amorphous InGaZnO4, Ga atom (bonded to 5 O; 3.83 Å from the defect) at an O vacancy (charge +2; the missing O was bonded to 1 Ga and 2 Zn; nearest metals Zn at 2.6 Å, Zn at 2.8 Å, Zn at 2.9 Å, Ga at 2.9 Å and Ga at 3.5 Å) | HSE06 on r2SCAN geometries (remark: such values missed their lab check; a learned potential made the glass) | gallium-71 quadrupolar coupling C_Q 19.8 MHz
β-Si3N4 (P63/m), Ga on Si's site, net spin 1 μB at charge 0 and 0 μB at charge -1 | HISS (remark: such values missed their lab check) | ΔE_rel at q = 0, initial geometry q = -1 0.90 eV | S (q = 0, from the q = -1 geometry) 14 | energy of the effective phonon mode at charge 0, 1D configuration coordinate for the 0/-1 transition 56 meV | ΔE_rel at q = -1, initial geometry q = 0 1.04 eV | S (q = -1, from the q = 0 geometry) 14 | energy of the effective phonon mode at charge -1, 1D configuration coordinate for the 0/-1 transition 65 meV
bare W(110), HfCl4 adsorbed, 1.13 nm² cell | rev-vdW-DF2//r2SCAN+rVV10 (remark: this method missed its lab check on desorption) | ΔE_ads for the molecularly adsorbed state (negative = stable) -2.74 eV
the gas-phase dissociation W(PF3)2⁺ → W(PF3) + PF3⁺ | ωB97M-V//ωB97X-D3(BJ) (remark: not checked against measurements; a ground state's spin is unsure) | ΔE of dissociation at 0 K 6.06 eV
diamond (C), potassium hopping between interstitial positions, path: the lowest for long-range travel, charge +1 | HSE06 (remark: a doubtful electronic state; the same calculation in r2SCAN missed its lab check) | migration volume (positive if pressure raises the barrier) 1.9 Å^3 | strain derivative of the migration barrier for biaxial strain in the (001) plane (tensile positive), minimum over orientations -165 meV/% | highest slope of migration energy vs. tensile biaxial strain in the (001) plane among hop orientations 31 meV/% | minimum strain derivative of the migration barrier over orientations, uniaxial stress along [110] (tensile strain positive) -460 meV/% | maximum strain derivative of the migration barrier over orientations, uniaxial stress along [110] (tensile strain positive) 297 meV/%
Rh2 Si1 (Pnma), (001)-oriented surface, outer planes as cut: Rh/Si/Rh/Rh at depths of 0.0/0.7/0.9/2.0 Å, axes: 5.5 × 3.9 × 7.4 Å | r2SCAN+rVV10//rev-vdW-DF2 (remark: not checked against measurements) | surface energy 2.61 J/m^2
Ti(0001) at a terrace loading of 0.8 F/nm², etch step *TiF2 + *F → TiF3(g) (the Ti is an adatom, and takes F from the terrace), simulation cell with a 1.19 nm² cross-section parallel to the surface | rev-vdW-DF2//r2SCAN+rVV10 (remark: not checked against measurements; its electronic state is in doubt; r2SCAN+rVV10's magnetism here may be an artefact) | ΔE_rxn (to adsorbed products) 0.55 eV
hydroxylated monoclinic ZrO2(-111) with 4.5 bridging OH nm⁻², H2O adsorbed on a full inhibitor layer of butanethiol (bound by BuSH + OH* → C4H9S* + H2O; 3.0 per nm²), cell footprint 1.33 nm² | transition-state theory on optB88-vdW//r2SCAN+rVV10 (remark: r2SCAN+rVV10 missed its lab check on layers' densities and losses) | Arrhenius desorption activation energy of the intact molecule at 250 °C 0.76 eV | log10 of the rate coefficient for molecular desorption in s⁻¹ at 150 °C 7.3 | log10 of the rate coefficient for molecular desorption in s⁻¹ at 250 °C 9.0 | log10 of the rate coefficient for molecular desorption in s⁻¹ at 350 °C 10.2 | log10 of the rate coefficient for molecular desorption in s⁻¹ at 450 °C 11.0
reaction 1/2 [RuCl2(CO)3]2(g) + SiH4(g) → Ru(s) + SiCl2(g) + 3 CO(g) + 2 H2(g) | r2SCAN+rVV10//rev-vdW-DF2 (remark: this method missed its lab check, putting depositions too far uphill) | reaction energy (electronic) 3.57 eV | ΔG at 200 °C with each gas at 1 bar 0.20 eV | ΔG at 300 °C with each gas at 1 bar -0.43 eV | ΔG at 400 °C with each gas at 1 bar -1.06 eV
bixbyite In2O3 (Ia-3), arsenic substituting for oxygen (As_{O}) | r2SCAN | unpaired electron number in the q = +5 state 0.0 | unpaired electron number in the q = +4 state 1 | unpaired electron number in the q = +3 state 0.0 | unpaired electron number in the q = +1 state 0.0 | μ_As in the PAW sphere at defect charge state q = +4 0.31 μ_B
O-covered (8.5 atoms/nm²), Al/Ni-terminated NiAl(110) surface with one Cl adatom added, 0.94 nm² of surface per periodic cell | rev-vdW-DF2 (remark: this method missed its lab check on clean surfaces; the surface itself rearranges; the layer rearranges into a higher form than its reference, and a lower one may exist) | ΔE_ads (negative for stable adsorption) -3.04 eV | coverage-induced change in adsorption energy from the clean surface (positive if weaker) 0.29 eV
an isolated pair of neutral C and Ti atoms, lowest electronic state found | scalar-relativistic r2SCAN | energy of the second-lowest electron configuration found relative to the lowest at r = 0.1 Å 0.17 eV | energy of the second-lowest electron configuration found relative to the lowest at r = 0.125 Å 0.32 eV | energy of the second-lowest electron configuration found relative to the lowest at r = 0.15 Å 0.81 eV | energy of the second-lowest electron configuration found relative to the lowest at r = 0.4 Å 0.99 eV | energy of the second-lowest electron configuration found relative to the lowest at r = 0.45 Å 0.90 eV | energy of the second-lowest electron configuration found relative to the lowest at r = 0.5 Å 0.81 eV
Si0.5Ge0.5(100)-(2×1), with one H on each dimer atom, etch step (*Ge)2(*SiH)GeF + HF(g) → (*Ge)2GeF2 + *SiH2 (HF breaking the Ge-Si dimer bond), 1.22 nm² cell | RPBE//r2SCAN+rVV10 (remark: not checked against measurements; one random arrangement of the alloy) | adsorption energy of the unreacted molecule (negative = exothermic) -0.17 eV | ΔE_rxn (separated reactants → product) -0.28 eV
4H-SiC, vacant silicon site paired with nitrogen substituting for carbon (Va_{Si}–N_{C}), 4H polytype, charge state -3, point group Cs | RPBE at r2SCAN's lattice | average distance between the defect N atom and 3 neighboring Si atoms 1.770 Å
amorphous Al2O3 film surface with an areal OH density of 7.2/nm², reaction CoCp(CO)2 → Co(C5H5)(CO)* + CO (CoCp(CO)2 = dicarbonyl(cyclopentadienyl)cobalt), A = 1.11 nm², P = 10 Pa | transition-state theory on optB88-vdW//r2SCAN+rVV10 (remark: r2SCAN+rVV10 missed its lab check on sticking probabilities; includes a surface proton's move; one patch of a glass that a learned potential made; the slab has a lower form; with estimated vibrations) | lg(k/s⁻¹) for the reaction starting from the adsorbed state, 250 °C -0.8
amorphous indium gallium zinc oxide with an atomic ratio of In:Ga:Zn = 1:3:6, O atom (bonded to 2 Ga and 2 Zn; 1.78 Å from the defect) at an O vacancy holding one H (charge -1; as H on metal; the missing O was bonded to 2 Ga and 2 Zn; nearest metals Ga at 1.3 Å, Zn at 1.8 Å, Zn at 2.0 Å, Zn at 3.1 Å and Ga at 3.6 Å) | r2SCAN (remark: not checked against measurements; a learned potential made the glass; metals trap two of the electrons, and in HSE06 such forms are almost never as stable as charge +1; includes a lasting rearrangement of the glass; without the cell's charged background, about 0.2 eV higher per unit of positive charge; with the core hole its sign may differ) | O 1s binding energy shift in the initial-state approximation, relative to the O mean in the pristine film -0.07 eV | defect-induced initial-state shift in the O 1s binding energy of the same atom -0.56 eV
p(2×1)-O/Mo(110) (0.5 ML, threefold hollow), intact adsorbed EtCOOH, coverage 0.89 × 10¹⁴ cm⁻² | r2SCAN on r2SCAN+rVV10 geometries | Φ_(surface+adsorbate) 4.15 eV
(110)-oriented germanium with hydrogen surface termination outside the reaction site, band of the bend of GeH bonded to two Ge (the lower in wavenumber of 2 such; one mode per cell) at the reacting site after the step GeH3* → GeH* + H2(g) (at two bonded surface atoms (Ge-GeH3 and Ge-H)), cell covering 1.4 square nanometres | rev-vdW-DF2 (remark: the product may have lower forms) | harmonic wavenumber 393 cm⁻¹
Pca2₁ Hf0.5Zr0.5O2 with 6.25% Y on cation sites, compensated by vacancies on 1.56% of O sites, biaxially strained (0%) (111) film, single Hf15Zr15Y2O63 SQS, coherent polarization reversal through the tetragonal structure | HSE06 on r2SCAN+rVV10 geometries | calculated band gap (at the transition state) 5.31 eV
Ca1 Ge2 Ru2 (I4/mmm), geometry optimized at the r²SCAN level | r2SCAN+SOC | Sharvin conductance per unit area through the (001) plane 0.185 ×10¹⁵ S/m² | Sharvin conductance per unit area through the (100) plane 0.351 ×10¹⁵ S/m² | Sharvin conductance per unit area through the (110) plane 0.341 ×10¹⁵ S/m² | Sharvin conductance per unit area through the (101) plane 0.342 ×10¹⁵ S/m² | Sharvin conductance per unit area through the (111) plane 0.339 ×10¹⁵ S/m²
S substituting for W at the coincidence interface of tetragonal WSi2(110) with Si-terminated 3C-SiC(111), substituting for W 0.6 Å from the interface plane, one solute atom per 0.71 nm², matched at 4:9 surface cells, rotated by 0.2°, SiC strained by -1.7% and -2.5% | r2SCAN (remark: not checked against measurements; an idealized interface, with no sites tried inside the SiC; the solute relaxes over 1 Å off that site) | solute segregation energy, referenced to a substitutional site in bulk WSi2 (negative values favour segregation) -3.22 eV
methylated amorphous SiO2 (a model of SiOCH), with 2.8 Si-CH3 and 1.4 OH per nm², reaction OH* + phenol → OPh* + H2O, 1.45 nm² cell | r2SCAN+rVV10 (remark: one patch of a glass that a learned potential made; the slab may have a lower form) | Bader net atomic charge of the reacting Si at the saddle point 3.35 e | Bader net atomic charge of the reacting H at the saddle point 0.64 e
a free-standing (001) film of 6 cation layers cut from polar orthorhombic (Pca21) HfO2, polar axis c, 1×2 cell, with 2 × (OH⁻ added on the positive face and H⁺ added on the negative face), doped with 2 In for Hf and 1 O vacancy per 52 Å² cell, dopants in the outermost cation layer at the polarization's negative face | one-shot HSE06 on r2SCAN+rVV10 orbitals and geometries (remark: not checked against measurements; sensitive to the arrangement of H; the k-mesh can miss a band edge) | ionisation energy of the positively polarised face 7.46 eV | ionisation energy at the polarisation's negative face 6.46 eV | E_vac − E_CBM at the positive polar face 3.40 eV | Eea (negatively polarised face) 2.40 eV | calculated band gap (counting any surface states) 4.06 eV
B1 Re3 (Cmcm) | HSE06 (remark: not checked against measurements; the lattice has imaginary phonons at 295 K in one or more functionals) | ρλ along the a axis at constant λ 7.35 ×10⁻¹⁶ Ω m² | ρ₀λ product along b (constant mean free path approximation) 16.5 ×10⁻¹⁶ Ω m² | ρλ along the c axis at constant λ 8.28 ×10⁻¹⁶ Ω m² | ρλ averaged over directions at constant λ 9.46 ×10⁻¹⁶ Ω m²
NH2-adsorbed hydroxylated m-HfO2 (-111) surface, 2.3 bridging and 2.3 terminal OH groups/nm², molecular adsorption, coverage 0.76 nm⁻² | r2SCAN+rVV10 | shortest N_ads–Hf_surf bond distance 2.30 Å | length of the shortest N-H···O H-bond, measured from the adsorbate H atom to the acceptor 1.95 Å | largest-magnitude change in N-H bond length on adsorption (signed) -0.006 Å
freestanding Hf0.5Zr0.5O2 membrane with (110) faces and 16 cation layers, derived from the polar oIII polymorph (Pca2_1), clean slab, c as the polar axis, Hf layers alternating with Zr layers | r2SCAN+rVV10 (remark: not checked against measurements) | average surface M–O_2c bond length 2.00 Å | average Bader charge of 2-fold coordinated surface O -1.26 e | average surface M–O_3c bond length 2.11 Å | average Bader charge of 3-fold coordinated surface O -1.31 e
gas-phase dissociation AsMe → As + CH3 | B2GP-PLYP-D3(BJ)//ωB97X-D3(BJ) (remark: not checked against measurements) | bond dissociation energy at 0 K 2.31 eV
dissociation of adsorbed Al(CH2CHCH2)I into adsorbed Al(CH2CHCH2) and I on the Al/Ir-terminated IrAl(110) surface | optB88-vdW//rev-vdW-DF2 (remark: this method puts whole depositions too far uphill) | ΔEr (each adsorbed species calculated separately) 0.07 eV
third transition state in the aqueous cleavage of the Si-N bond of Si(NH2)2F-NH2 (a cluster model of silicon nitride) by F⁻, 3 further explicit waters, etchant at 1 mol/L, associative path; at this point: Si-F forms | B3LYP-D4/C-PCM | Si–N(leaving group) distance 1.993 Å | imaginary frequency magnitude 165 cm⁻¹ | bond-forming Si–F distance 2.290 Å | angle between the incoming and leaving groups at the reaction center 78 °
wurtzite GaN with Sc on 16.7% of the cation sites, (0001) film at -1% biaxial strain, one quasi-random Ga40Sc8N48 cell | r2SCAN+rVV10 | average Born effective charge of Ga perpendicular to the c axis 2.65 e | average Born effective charge of Ga, ∥ c 2.78 e | average Born effective charge of Sc perpendicular to the c axis 3.03 e | average Born effective charge of Sc, ∥ c 3.24 e | average Born effective charge of N perpendicular to the c axis -2.72 e | average Born effective charge of N, ∥ c -2.85 e
SiH4 adsorbed on Ni-terminated δ-Ni2Si(100) (axes b < a < c) | RPBE//rev-vdW-DF2 (remark: the same calculation in rev-vdW-DF2 missed its lab check) | ΔE_ads (negative for stable adsorption) -1.10 eV
gas-phase reaction La(OiPr)3 + H2O → La(OH)(OiPr)2 + iPrOH | transition-state theory on CCSD(T)//PBE0-D3(BJ) (remark: not checked against measurements; the saddle lies below the separated products; the reactants first form a complex; the barrier from the reactants' complex may be much higher; at the collision or kT/h limit) | log10(k′/s⁻¹), with k′ the pseudo-first-order rate constant at 100 Pa co-reactant and 400 °C 6.9